Computed values

1. CuSeO₃ (copper selenite) (Pnma), temperature: 300: Boltzmann equation in the hybrid HSE06 HSE06 average phonon linewidth-to-frequency ratio at 300 K 4.8 %, relative coherence contribution to the lattice thermal conductivity at 300 K (BTE, HSE06) 11.04 %